Formula  Symmetry  Case  Theory  Result
GeSbS  P222_1  carriers: electrons  HSE06 hybrid DFT  minimum eigenvalue of the electron effective mass tensor at the HSE06 level 0.36 m₀; HSE06 electron effective mass along the heaviest direction 1.49 m₀; assured electron DOS mass mde calculated with the HSE06 hybrid functional 0.31 m₀; Nv*K* (electrons, HSE06) 2.5; assured Fermi surface complexity factor for electrons from HSE06 1; min[E_CB2(k) − E_CB1(k)] for k near the CBM (HSE06) 0.17 eV
bixbyite In2O3  Ia-3  carriers: electrons  HSE06 hybrid DFT  minimum eigenvalue of the electron effective mass tensor at the HSE06 level 0.23 m₀; HSE06 electron effective mass along the heaviest direction 0.23 m₀; HSE06 electron DOS mass 0.22 m₀; assured electron DOS mass mde calculated with the HSE06 hybrid functional 0.22 m₀; Nv*K* (electrons, HSE06) 1; assured Fermi surface complexity factor for electrons from HSE06 1
NaBiSe2  P41212  carriers: electrons  HSE06 hybrid DFT  minimum eigenvalue of the electron effective mass tensor at the HSE06 level 0.18 m₀; HSE06 electron effective mass along the heaviest direction 13.08 m₀; HSE06 electron DOS mass 0.94 m₀; assured electron DOS mass mde calculated with the HSE06 hybrid functional 0.94 m₀; Nv*K* (electrons, HSE06) 6.5; assured Fermi surface complexity factor for electrons from HSE06 6.5
PdZn2O3  Immm  carriers: electrons  HSE06 hybrid DFT  minimum eigenvalue of the electron effective mass tensor at the HSE06 level 0.18 m₀; HSE06 electron effective mass along the heaviest direction 3.67 m₀; assured electron DOS mass mde calculated with the HSE06 hybrid functional 0.84 m₀; Nv*K* (electrons, HSE06) 2.6; assured Fermi surface complexity factor for electrons from HSE06 2.6; minimum direct CB1–CB2 splitting near the CBM (HSE06, up to 5 eV) 3.16 eV
InSbS3  Pnma  carriers: electrons  HSE06 hybrid DFT  minimum eigenvalue of the electron effective mass tensor at the HSE06 level 0.21 m₀; HSE06 electron effective mass along the heaviest direction 1.95 m₀; assured electron DOS mass mde calculated with the HSE06 hybrid functional 0.99 m₀; Nv*K* (electrons, HSE06) 3; assured Fermi surface complexity factor for electrons from HSE06 3; min[E_CB2(k) − E_CB1(k)] for k near the CBM (HSE06) 0.19 eV
As2Se3  C2/m  carriers: electrons  HSE06 hybrid DFT  minimum eigenvalue of the electron effective mass tensor at the HSE06 level 0.10 m₀; HSE06 electron effective mass along the heaviest direction 4.28 m₀; assured electron DOS mass mde calculated with the HSE06 hybrid functional 0.54 m₀; Nv*K* (electrons, HSE06) 6.8; assured Fermi surface complexity factor for electrons from HSE06 5.3; min[E_CB2(k) − E_CB1(k)] for k near the CBM (HSE06) 0.17 eV
InS  C2/m  carriers: electrons  HSE06 hybrid DFT  minimum eigenvalue of the electron effective mass tensor at the HSE06 level 0.21 m₀; HSE06 electron effective mass along the heaviest direction 0.64 m₀; assured electron DOS mass mde calculated with the HSE06 hybrid functional 0.60 m₀; Nv*K* (electrons, HSE06) 2.3; assured Fermi surface complexity factor for electrons from HSE06 2.3; min[E_CB2(k) − E_CB1(k)] for k near the CBM (HSE06) 1.51 eV
In2Zn4As3I5  Pmm2  carriers: both  HSE06 hybrid DFT  minimum eigenvalue of the electron effective mass tensor at the HSE06 level 0.11 m₀; HSE06 electron effective mass along the heaviest direction 0.22 m₀; HSE06 electron DOS mass 0.16 m₀; assured electron DOS mass mde calculated with the HSE06 hybrid functional 0.16 m₀; Nv*K* (electrons, HSE06) 1; assured Fermi surface complexity factor for electrons from HSE06 1